formula  system  theory  remark  result
gaseous Sn(dmae)2  name: bis(2-dimethylaminoethoxo)tin  G0W0@ωB97X-D3(BJ)//ωB97X-D3(BJ)  not checked against measurements  negative of the energy of occupied level 8 relative to vacuum, counted from the highest, degenerate levels grouped 12.8 eV; negative of the energy of occupied level 9 relative to vacuum, counted from the highest, degenerate levels grouped 13.3 eV; negative of the energy of occupied level 10 relative to vacuum, counted from the highest, degenerate levels grouped 13.3 eV; negative of the energy of occupied level 11 relative to vacuum, counted from the highest, degenerate levels grouped 14.2 eV; negative of the energy of occupied level 12 relative to vacuum, counted from the highest, degenerate levels grouped 14.3 eV; negative of the energy of occupied level 13 relative to vacuum, counted from the highest, degenerate levels grouped 14.7 eV
gaseous P(SiH3)3  name: tris(silyl)phosphine  G0W0@ωB97X-D3(BJ)//ωB97X-D3(BJ)  not checked against measurements  negative of the energy of occupied level 8 relative to vacuum, counted from the highest, degenerate levels grouped 20.6 eV
gaseous Al(OEt)3  name: triethoxoaluminium  G0W0@ωB97X-D3(BJ)//ωB97X-D3(BJ)  not checked against measurements  negative of the energy of occupied level 8 relative to vacuum, counted from the highest, degenerate levels grouped 15.8 eV; negative of the energy of occupied level 9 relative to vacuum, counted from the highest, degenerate levels grouped 16.3 eV; negative of the energy of occupied level 10 relative to vacuum, counted from the highest, degenerate levels grouped 16.7 eV; negative of the energy of occupied level 11 relative to vacuum, counted from the highest, degenerate levels grouped 20.4 eV; negative of the energy of occupied level 12 relative to vacuum, counted from the highest, degenerate levels grouped 23.9 eV; negative of the energy of occupied level 13 relative to vacuum, counted from the highest, degenerate levels grouped 30.3 eV
gaseous InMe2(SiMe3)  name: dimethyl(trimethylsilyl)indium  G0W0@ωB97X-D3(BJ)//ωB97X-D3(BJ)  not checked against measurements  negative of the energy of occupied level 8 relative to vacuum, counted from the highest, degenerate levels grouped 14.5 eV; negative of the energy of occupied level 9 relative to vacuum, counted from the highest, degenerate levels grouped 15.5 eV; negative of the energy of occupied level 10 relative to vacuum, counted from the highest, degenerate levels grouped 21.0 eV; negative of the energy of occupied level 11 relative to vacuum, counted from the highest, degenerate levels grouped 21.4 eV; negative of the energy of occupied level 12 relative to vacuum, counted from the highest, degenerate levels grouped 21.9 eV; negative of the energy of occupied level 13 relative to vacuum, counted from the highest, degenerate levels grouped 22.9 eV
gaseous c-C5H10  name: cyclopentane  G0W0@ωB97X-D3(BJ)//ωB97X-D3(BJ)  not checked against measurements  negative of the energy of occupied level 8 relative to vacuum, counted from the highest, degenerate levels grouped 22.8 eV; negative of the energy of occupied level 9 relative to vacuum, counted from the highest, degenerate levels grouped 26.1 eV
gaseous MgCl(OEt)  name: chloro(ethoxo)magnesium  G0W0@ωB97X-D3(BJ)//ωB97X-D3(BJ)  not checked against measurements  negative of the energy of occupied level 8 relative to vacuum, counted from the highest, degenerate levels grouped 20.1 eV; negative of the energy of occupied level 9 relative to vacuum, counted from the highest, degenerate levels grouped 23.7 eV; negative of the energy of occupied level 10 relative to vacuum, counted from the highest, degenerate levels grouped 24.1 eV; negative of the energy of occupied level 11 relative to vacuum, counted from the highest, degenerate levels grouped 29.8 eV
gaseous GaMe(NMe2)2  name: bis(dimethylamido)(methyl)gallium  G0W0@ωB97X-D3(BJ)//ωB97X-D3(BJ)  not checked against measurements  negative of the energy of occupied level 8 relative to vacuum, counted from the highest, degenerate levels grouped 13.9 eV; negative of the energy of occupied level 9 relative to vacuum, counted from the highest, degenerate levels grouped 14.8 eV; negative of the energy of occupied level 10 relative to vacuum, counted from the highest, degenerate levels grouped 15.2 eV; negative of the energy of occupied level 11 relative to vacuum, counted from the highest, degenerate levels grouped 15.6 eV; negative of the energy of occupied level 12 relative to vacuum, counted from the highest, degenerate levels grouped 16.4 eV; negative of the energy of occupied level 13 relative to vacuum, counted from the highest, degenerate levels grouped 19.8 eV
gaseous GeMe3F  name: fluorotrimethylgermane  G0W0@ωB97X-D3(BJ)//ωB97X-D3(BJ)  not checked against measurements  negative of the energy of occupied level 8 relative to vacuum, counted from the highest, degenerate levels grouped 22.5 eV; negative of the energy of occupied level 9 relative to vacuum, counted from the highest, degenerate levels grouped 23.3 eV; negative of the energy of occupied level 10 relative to vacuum, counted from the highest, degenerate levels grouped 35.0 eV
gaseous IF5  name: iodine pentafluoride  G0W0@ωB97X-D3(BJ)//ωB97X-D3(BJ)  not checked against measurements  negative of the energy of occupied level 8 relative to vacuum, counted from the highest, degenerate levels grouped 25.6 eV; negative of the energy of occupied level 9 relative to vacuum, counted from the highest, degenerate levels grouped 37.7 eV; negative of the energy of occupied level 10 relative to vacuum, counted from the highest, degenerate levels grouped 39.7 eV
gaseous ZnMe(SiMe3)  name: methyl(trimethylsilyl)zinc  G0W0@ωB97X-D3(BJ)//ωB97X-D3(BJ)  not checked against measurements  negative of the energy of occupied level 8 relative to vacuum, counted from the highest, degenerate levels grouped 16.4 eV; negative of the energy of occupied level 9 relative to vacuum, counted from the highest, degenerate levels grouped 16.5 eV; negative of the energy of occupied level 10 relative to vacuum, counted from the highest, degenerate levels grouped 21.7 eV; negative of the energy of occupied level 11 relative to vacuum, counted from the highest, degenerate levels grouped 22.7 eV
gaseous InMe2(acac)  name: (acetylacetonato)dimethylindium  G0W0@ωB97X-D3(BJ)//ωB97X-D3(BJ)  not checked against measurements  negative of the energy of occupied level 8 relative to vacuum, counted from the highest, degenerate levels grouped 13.5 eV; negative of the energy of occupied level 9 relative to vacuum, counted from the highest, degenerate levels grouped 13.7 eV; negative of the energy of occupied level 10 relative to vacuum, counted from the highest, degenerate levels grouped 14.3 eV; negative of the energy of occupied level 11 relative to vacuum, counted from the highest, degenerate levels grouped 14.3 eV; negative of the energy of occupied level 12 relative to vacuum, counted from the highest, degenerate levels grouped 14.7 eV; negative of the energy of occupied level 13 relative to vacuum, counted from the highest, degenerate levels grouped 15.1 eV
gaseous ZnCl(hfac)  name: chloro(hexafluoroacetylacetonato)zinc  G0W0@ωB97X-D3(BJ)//ωB97X-D3(BJ)  not checked against measurements  negative of the energy of occupied level 8 relative to vacuum, counted from the highest, degenerate levels grouped 15.4 eV; negative of the energy of occupied level 9 relative to vacuum, counted from the highest, degenerate levels grouped 15.5 eV; negative of the energy of occupied level 10 relative to vacuum, counted from the highest, degenerate levels grouped 15.9 eV; negative of the energy of occupied level 11 relative to vacuum, counted from the highest, degenerate levels grouped 15.9 eV; negative of the energy of occupied level 12 relative to vacuum, counted from the highest, degenerate levels grouped 16.5 eV; negative of the energy of occupied level 13 relative to vacuum, counted from the highest, degenerate levels grouped 16.6 eV
gaseous ZnEt(vinyl)  name: ethyl(vinyl)zinc  G0W0@ωB97X-D3(BJ)//ωB97X-D3(BJ)  not checked against measurements  negative of the energy of occupied level 8 relative to vacuum, counted from the highest, degenerate levels grouped 14.8 eV; negative of the energy of occupied level 9 relative to vacuum, counted from the highest, degenerate levels grouped 15.1 eV; negative of the energy of occupied level 10 relative to vacuum, counted from the highest, degenerate levels grouped 16.6 eV; negative of the energy of occupied level 11 relative to vacuum, counted from the highest, degenerate levels grouped 16.7 eV; negative of the energy of occupied level 12 relative to vacuum, counted from the highest, degenerate levels grouped 18.6 eV; negative of the energy of occupied level 13 relative to vacuum, counted from the highest, degenerate levels grouped 19.9 eV
gaseous InH2Br  name: bromodihydridoindium  G0W0@ωB97X-D3(BJ)//ωB97X-D3(BJ)  not checked against measurements  negative of the energy of occupied level 8 relative to vacuum, counted from the highest, degenerate levels grouped 25.4 eV
gaseous SnCl3(O2CH)  name: trichloro(formato)tin  G0W0@ωB97X-D3(BJ)//ωB97X-D3(BJ)  not checked against measurements  negative of the energy of occupied level 8 relative to vacuum, counted from the highest, degenerate levels grouped 14.1 eV; negative of the energy of occupied level 9 relative to vacuum, counted from the highest, degenerate levels grouped 14.2 eV; negative of the energy of occupied level 10 relative to vacuum, counted from the highest, degenerate levels grouped 16.8 eV; negative of the energy of occupied level 11 relative to vacuum, counted from the highest, degenerate levels grouped 17.1 eV; negative of the energy of occupied level 12 relative to vacuum, counted from the highest, degenerate levels grouped 17.7 eV; negative of the energy of occupied level 13 relative to vacuum, counted from the highest, degenerate levels grouped 18.4 eV